Computed values

r²SCAN run on CoNi3Cu2 (space group P2/m) finished: wavenumber of the lowest-lying optical phonon at the Brillouin zone centre (negative if imaginary) = 111.8 cm⁻¹
HSE run on VCsOBr2Cl2 (space group C2) (remark: doubtful: the cell and its end members may not have kept one structure) finished: mixing energy relative to CsVOCl4 and CsVOBr4 in the C2 structure = -1.721 meV per atom
AM05 run on NbW4C5 (space group Amm2) finished: DOS within ~0.2 eV of E_F = 0.342 states/eV per atom
r2SCAN-L run on MgScAg2 (space group Fm-3m) finished: formation energy per atom = -0.2 eV atom⁻¹
GGA-PBEsol run on PbCoF6 (space group R-3) finished: wavenumber of the lowest-lying optical phonon at the Brillouin zone centre (negative if imaginary) = 92.18 cm⁻¹
PET-OMat-S (machine-learned potential) run on HfSnO4 (space group P-421m), 2 + 2 superlattice finished: mean κ_lat (T = 300 K) = 16.93 W/(m·K), lattice thermal conductivity κ_⊥ (normal to c) at 300 K = 15.64 W/(m·K), κ_L along the c axis at 300 K = 19.51 W/(m·K), average lattice thermal conductivity of the isotopically pure crystal at 300 K = 17.18 W/(m·K)
PBEsol+DMFT run on Ni2LaBaAs2 (space group P-3m1) finished: max. long-lived d moment (PM state) = 0.103 Bohr magnetons, maximum short-time (τ = 0) d-shell moment = 0.972 Bohr magnetons, effective mass enhancement = 1.364
GGA-PBEsol run on Cd2Zn (space group Fm-3m), fixed ZnSn2 cell (remark: doubtful: two programs disagree under PBEsol) finished: room-temperature resistivity = 13 micro-ohm cm
GGA-PBEsol run on RuPd (space group P-3m1) finished: basal-plane resistivity due to electron-phonon scattering at 300 K = 9.747 micro-ohm cm, e-ph resistivity at 300 K (I ∥ c) = 14.72 micro-ohm cm, electron-phonon mass enhancement parameter λ = 0.429, electron mean free path at 300 K = 7.033 nm
WC run on Ta3Ga (space group P4/mmm) (remark: doubtful: it includes the strain energy of another functional's geometry) finished: formation energy per atom = -0.2 eV atom⁻¹
r²SCAN run on ordered Pt4Sn0.5Ge0.5 (space group C2/m) finished: computed band gap E_g = 0.0 eV
DFT-LDA run on SnAuLa (space group F-43m) finished: volume = 27 Å3/atom
PET-OMat-S (machine-learned potential) run on ordered In0.5Al0.5BP2 (space group Pmm2) (remark: without LO-TO splitting) finished: highest Γ-point phonon frequency = 639 cm⁻¹
MS0 run on ThSrCl6 (space group R-3), shear strain of +2.25% between the [11-20] and [0001] directions finished: E(ε) − E(0) = 0.576 meV per atom, shear stress = 0.246 GPa
PET-MAD-S 1.6 (machine-learned potential) run on α-Hf (remark: without LO-TO splitting) finished: highest Γ-point phonon frequency = 110 cm⁻¹
PET-OMAD-S (machine-learned potential) run on VTa2 (space group I4/mmm) (remark: without LO-TO splitting) finished: highest Γ-point phonon frequency = 209 cm⁻¹